First-principles data

1. HfSnGeS₄ [Pnma, No. 62], carriers: electrons: HSE06 with spin-orbit coupling where it matters, over all directions mean electron mass 0.68 m_e
2. Tl2Si2O5 [Pbcn]: r²SCAN, without spin-orbit coupling, over all directions mean electron mass 0.63 m_e